Computed values

[GGA-PBEsol] InGaAsBi (R3m): theoretical density = 6.461 g/cm^3, average nearest-neighbor distance = 2.625 Å, lattice constant a = 4.407 Å, cell length c = 85.89 Å, mean interatomic distance between arsenic and its 4 nearest neighbouring atoms = 2.610 Å
[GGA-PBEsol] MnFeTe₂ (P-3m1) (remark: without LO-TO splitting): top zone-centre optical mode = 205 cm-1
[r²SCAN] NaCu₂ (Fd-3m), La_Na, 1-in-8 replacement: lattice constant a = 7.209 Å, mean dopant-site bond length (CN = 16) = 3.069 Å, volumetric strain based on volume per atom = 2.846 %
[DFT-LDA] B1 CsCl, (0 0 1) slab, t_film = 3.5 Å: ionization energy = 5.58 eV [experimental value: CsCl (Pm-3m): ionisation energy = 7.71 eV (photoelectric threshold)]
[DFT-LDA] Zn3SiGe2N6 (C2/m): E_form = -0.32 eV/atom
[WC] InSb (Pmmn), (0 1 0) slab, t_film = 12.2 Å (remark: doubtful: it includes the strain energy of another functional's geometry): γ_surf = 0.36 J/m²
[DFT-LDA] VSi₂ (Fddd), (0 0 1) slab, t_film = 6.2 Å: electronic density of states near the Fermi level (within about 0.2 eV) = 1.062 states/eV per atom
[GGA-PBEsol] Si₄GeC₃ (P-43m), Al_Si, 1-in-16 replacement: lattice constant a = 4.663 Å, mean dopant-site bond length (CN = 4) = 2.130 Å, volumetric strain based on volume per atom = 0.543 %
[GGA-PBE] In₃NAsSb (P3m1), V_In (q = 0) (next to 1 As and 3 Sb), 24-atom supercell: electronic density of states near the Fermi level (within about 0.4 eV) = 0.310 states/eV per atom
[r²SCAN] CoNiGeSi (Pmm2), (1 1 0) slab, t_film = 4.4 Å (remark: doubtful: the cells may differ in a second way, such as a distortion that only some of them made, so their differences needn't come from the stated change): work function φ = 4.89 eV
[r²SCAN] ordered Sb₂Te₂.₅Se₀.₅ (P1), Bi_Te (site 2 of 5), 1-in-20 replacement: calculated energy gap between occupied and unoccupied states = 0.000 eV
[HSE] CsKBrI (Pmm2), V_Br (q = 0), +1% biaxial strain in the (100) plane of the ordered structure, 32-atom supercell (remark: doubtful): total spin magnetic moment of the cell = 1 μ_B
[r²SCAN] KSnAs (P63mc), neutral Li interstitial, 24-atom cell: maximum host-atom displacement = 0.234 Å
[optB88-vdW] PtSeTe (P3m1), sheet, 5 layers: electronic density of states near the Fermi level (within about 0.2 eV) = 0.298 states/eV per atom
[GGA-PBE] pyrite-type MgTe2 (Pa-3), (111) surface, 8.2 Å film: average nearest-neighbor distance = 2.808 Å, height difference between the highest and lowest nuclei in the film = 6.320 Å, closest atom–atom distance = 2.655 Å
[LDA+U] SrCaScVO6 (I-4): calculated band gap = 1.59 eV
[LAK] wurtzite AlN, (10-10) slab, t_film = 8.1 Å: calculated smallest direct gap = 3.081 eV [experimental value: bulk AlN (wurtzite, P63mc): band gap = 6.2 eV (298 K)]
[GGA-PBEsol] La₃ScCo₄Te₄ (P-43m) (remark: doubtful: it includes the strain energy of another functional's geometry): formation energy referenced to the F-43m phases of ScCoTe and LaCoTe = 45.58 meV per atom
[GGA-PBEsol] TiS (P-6m2), (11-20) surface, 6.4 Å film: work function φ = 3.77 eV
[PBE+D3(BJ)] demicheleite-(Br) (BiSBr) (Pnma), Cd_Bi, 1-in-8 replacement: substitution energy = 1.41 eV
[LDA+SOC] WSSe (P-3m1), 2D slab, 1 ML (remark: doubtful): ionization energy = 5.09 eV
[r²SCAN] ilmenite NaBiO3 (R-3), (11-20) surface, 5.6 Å film: ionization energy = 6.90 eV
[GGA-PBE] Sn (Cmce), (0 0 1) slab, t_film = 12.9 Å: γ_surf = 0.33 J/m² [experimental value: Sn (I41/amd): mean surface energy = 0.685 J/m² (at the melting point)]
[MACE-MPA-0 (machine-learned potential)] KZnBi (P4/nmm), (1 0 0) slab, t_film = 9.4 Å: γ_surf = 0.27 J/m²